Within DFT-PBEsol, ordered NbAs₀.₅P₀.₅ (Cm) (uniaxial strain ε = +2% along [001]) is found to have a maximum first-shell bond length around arsenic of 2.627 Å and a mean transverse normal strain of -0.659 %.
AgCuMn₂As₂ (Pm) (uniaxial strain ε = +1.5% along [100]) was studied in DFT-PBE, where its maximum first-shell bond length around arsenic equals 2.852 Å and its mean transverse normal strain equals -0.418 %.
Cr₂VAs₂I₂ (C2/m) (uniaxial strain ε = +2.4% along [001]) was studied in DFT-PBEsol, where its maximum first-shell bond length around arsenic equals 2.497 Å and its mean transverse normal strain equals -0.459 %.
Within DFT (LDA), ordered AlP₀.₇₅As₀.₂₅ (Amm2) ((001) in-plane biaxial strain of -3.6%) is found to have a maximum first-shell bond length around arsenic of 2.392 Å and a lattice strain Δd/d_0 of the (001) planes of 3.575 %.
BAlAsSb (Pmm2) was studied in DFT-PBEsol, where its maximum first-shell bond length around arsenic equals 2.432 Å.
Al7P3As4 (C2) (+1% biaxial strain in the (001) plane) was studied in DFT-PBE, where its maximum first-shell bond length around arsenic equals 2.493 Å and its lattice strain Δd/d_0 of the (001) planes equals -0.753 %.
Within DFT-PBEsol, InGaAlAs3 (Cm) (+0.5% uniaxial strain along [001]) is found to have a maximum first-shell bond length around arsenic of 2.637 Å and a mean transverse normal strain of -0.166 %.
WMoP2As2 (Cm) (+2% biaxial strain in the (100) plane) was studied in DFT (r2SCAN), where its maximum first-shell bond length around arsenic equals 2.648 Å and its lattice strain Δd/d_0 of the (100) planes equals -0.971 %.
Ba₃B₂As₄ (P2₁2₁2₁) ((010) in-plane biaxial strain of -1%) was studied in DFT-PBEsol, where its maximum first-shell bond length around arsenic equals 1.875 Å and its lattice strain Δd/d_0 of the (010) planes equals 0.752 %.
Within r2SCAN+D3(BJ), AsI₃ (R3̄) (under 1 GPa) (remark: doubtful) is found to have a maximum first-shell bond length around arsenic of 2.966 Å and a relative volume variation of -8.501 %.
CuAsF4 (Cmmm) (at 9 GPa) was studied in DFT-PBEsol, where its maximum first-shell bond length around arsenic equals 2.129 Å and its relative volume variation equals -9.131 %.
Within DFT-PBE, GaAlAsBi (Pmm2) (uniaxial strain ε = +1% along [001]) is found to have a maximum first-shell bond length around arsenic of 2.566 Å and a mean transverse normal strain of -0.301 %.
Within DFT-PBE, In₃PAsSb (Cm) ((001) in-plane biaxial strain of +0.75%) is found to have a maximum first-shell bond length around arsenic of 2.702 Å and a lattice strain Δd/d_0 of the (001) planes of -0.647 %.
Within DFT-PBE, ordered GaAs₀.₆₂₅Sb₀.₃₇₅ (Cm) (uniaxial strain ε = +0.5% along [001]) is found to have a maximum first-shell bond length around arsenic of 2.561 Å and a mean transverse normal strain of -0.111 %.
Within DFT-PBE, Cu₃AsP₂Cl₂ (Fmm2) (under 3 GPa) is found to have a maximum first-shell bond length around arsenic of 2.290 Å and a relative volume variation of -5.641 %.
KAsO₂ (Pbcm) ((100) in-plane biaxial strain of +2%) was studied in DFT-PBEsol, where its maximum first-shell bond length around arsenic equals 1.873 Å and its lattice strain Δd/d_0 of the (100) planes equals -0.754 %.
In₂B₂N₃As (Cm) (under 7.5 GPa) was studied in DFT-PBE, where its maximum first-shell bond length around arsenic equals 2.122 Å and its relative volume variation equals -5.557 %.
WAs₂ (C2/m) (uniaxial strain ε = -1.5% along [100]) was studied in DFT-PBE, where its maximum first-shell bond length around arsenic equals 2.971 Å and its mean transverse normal strain equals 0.349 %.
Within DFT-PBE, In₈N₇As (Cm) ((100) in-plane biaxial strain of +2%) is found to have a maximum first-shell bond length around arsenic of 2.596 Å and a lattice strain Δd/d_0 of the (100) planes of -1.511 %.
Within DFT (r2SCAN), In₃GaN₃As (Pm) (uniaxial strain ε = -2.4% along [100]) is found to have a maximum first-shell bond length around arsenic of 2.497 Å and a mean transverse normal strain of 0.768 %.
Within DFT (r2SCAN), ordered In₀.₂₅Al₀.₇₅P₀.₅As₀.₅ (Pmm2) is found to have a maximum first-shell bond length around arsenic of 2.596 Å.
Within DFT (r2SCAN), ordered InP₀.₂As₀.₈ (Cm) ((001) in-plane biaxial strain of -3%) is found to have a maximum first-shell bond length around arsenic of 2.633 Å and a lattice strain Δd/d_0 of the (001) planes of 2.759 %.
Within DFT-PBEsol, ordered In₀.₅Al₀.₅As₀.₅P₀.₅ (Pmm2) is found to have a maximum first-shell bond length around arsenic of 2.597 Å.
Within DFT-PBEsol, ordered Ga₀.₁₂₅Al₀.₈₇₅As₀.₅Sb₀.₅ (Cm) ((100) in-plane biaxial strain of +3%) is found to have a maximum first-shell bond length around arsenic of 2.560 Å and a lattice strain Δd/d_0 of the (100) planes of -1.344 %.
Within DFT-PBEsol, ordered In₀.₅Ga₀.₅As₀.₅Sb₀.₅ (Pmm2) is found to have a maximum first-shell bond length around arsenic of 2.639 Å.
Within PBE+D3(BJ), PAsO₄ (Pnma) ((001) in-plane biaxial strain of -0.8%) is found to have a maximum first-shell bond length around arsenic of 1.835 Å and a lattice strain Δd/d_0 of the (001) planes of 1.373 %.
Within DFT-PBEsol, NbMo₃As₄ (Pm) ((001) in-plane biaxial strain of -0.5%) is found to have a maximum first-shell bond length around arsenic of 2.950 Å and a lattice strain Δd/d_0 of the (001) planes of 0.496 %.
RuSbAs (Pmn2₁) ((010) in-plane biaxial strain of +1%) was studied in DFT-PBE, where its maximum first-shell bond length around arsenic equals 2.736 Å and its lattice strain Δd/d_0 of the (010) planes equals -0.410 %.
BaZn₂As₂ (Pnma) (uniaxial strain ε = -3% along [100]) was studied in DFT (LDA), where its maximum first-shell bond length around arsenic equals 2.562 Å and its mean transverse normal strain equals 0.792 %.
ordered AlP₀.₂₅As₀.₇₅ (Pmm2) ((001) in-plane biaxial strain of +2%) was studied in DFT-PBEsol, where its maximum first-shell bond length around arsenic equals 2.483 Å and its lattice strain Δd/d_0 of the (001) planes equals -2.095 %.
B₃PAs₂ (Imm2) ((100) in-plane biaxial strain of +0.8%) was studied in DFT (r2SCAN), where its maximum first-shell bond length around arsenic equals 2.092 Å and its lattice strain Δd/d_0 of the (100) planes equals -0.195 %.
Within DFT-PBEsol, Al₇Ga₂P₃As₆ (Cm) (uniaxial strain ε = -3% along [100]) is found to have a maximum first-shell bond length around arsenic of 2.454 Å and a mean transverse normal strain of 0.796 %.